First-principles data

Sb₂SSeI₂ in Pmn2₁, V_Sb⁰ (5-fold site), supercell size: 24 atoms, reference: pure elements; MACE-MPA-0+D3(BJ) (machine-learned potential); formation energy 2.41 eV
VMoS₄ in P-6m2, neutral antisite vanadium on the molybdenum sublattice, supercell size: 24 atoms, reference: pure elements; SevenNet-l3i5 (machine-learned potential) (remark: doubtful: it includes the strain energy of another functional's geometry); formation energy -0.04 eV
In₄Te₃ in R-3m, Oᵢ⁰, supercell of 28 atoms, under indium-rich conditions; MACE-MPA-0 (machine-learned potential); formation energy -2.10 eV
Au₂Y₃ in P4/mbm, V_Au⁰, supercell of 30 atoms, under gold-rich conditions; MACE-MPA-0 (machine-learned potential); formation energy 2.39 eV
Si2CGe in P3m1, neutral Ge vacancy, 36-atom cell, from the pure elements; DFT (PBEsol) (remark: doubtful); formation energy -1.56 eV
MoTiS₄ in P-6m2, V_S⁰ (next to 3 Ti), supercell size: 24 atoms, reference: pure elements; PET-MAD-S 1.6 (machine-learned potential) (remark: doubtful: it includes the strain energy of another functional's geometry); formation energy 1.54 eV
Zr₂CN in Pmmm, V_C⁰, +3% equibiaxial strain in (100) ∥ cubic {110}, supercell size: 32 atoms, pure elemental reservoirs; DFT (PBE) (remark: doubtful: it includes the strain energy of another functional's geometry); formation energy 1.14 eV
ordered GaAs₀.₇₅P₀.₂₅ in P-43m, V_P⁰, supercell size: 32 atoms, reference: pure elements; SevenNet-0 (machine-learned potential); formation energy 2.77 eV
In5GaTe2Se4 in P3m1, neutral Se-on-Te antisite (site 2 of 2), 36-atom cell, from the pure elements; PET-OMat-S+D3(BJ) (machine-learned potential); formation energy -0.57 eV
rock-salt SnSb in Fm-3m, neutral Sn vacancy, 32-atom cell, Sb-rich; DFT (PBEsol); formation energy 1.26 eV
ordered W₀.₅Mo₀.₅GeSi in C2/m, V_Mo⁰, supercell size: 36 atoms, reference: pure elements; DFT (PBEsol); formation energy 3.16 eV
ordered MoS₁.₅Te₀.₂₅Se₀.₂₅ in Cm, Se_S⁰ (site 4 of 6), supercell size: 24 atoms, reference: pure elements; PBE+D3(BJ); formation energy 0.43 eV
MgCd4ZnSe6 in Pm, neutral H interstitial, 24-atom cell, from the pure elements; DFT (LDA); formation energy 1.76 eV
HfTiSi4 in P2/c, neutral Ti-on-Hf antisite, 24-atom cell, from the pure elements; SevenNet-l3i5 (machine-learned potential); formation energy 0.00 eV
ordered SnSe₁.₂₅S₀.₇₅ in Cm, V_Se⁰ (site 1 of 3), supercell size: 24 atoms, reference: pure elements; PET-OMAD-S+D3(BJ) (machine-learned potential); formation energy 1.49 eV
kesterite SnZnCu₂S₄, V_Cu⁰ (site 1 of 2), supercell size: 32 atoms, reference: pure elements; PET-MAD-S 1.6 (machine-learned potential); formation energy 0.68 eV